Computed values

Compound; Case; Functional; Remark; Quadrupole coupling C_Q of ¹⁷O [MHz]; Field-gradient asymmetry η
a-InGaZnO4; "O atom (bonded to 1 In, 1 Ga and 1 Zn; 3.05 Å from the defect) at interstitial H (charge +1; as a hydroxyl; nearest metals Ga at 2.3 Å, Zn at 2.4 Å, Zn at 2.6 Å, In at 2.8 Å and In at 2.8 Å)"; DFT (r2SCAN); "such values missed their lab check; a learned potential made the glass; includes a lasting rearrangement of the glass"; 5.89; 0.45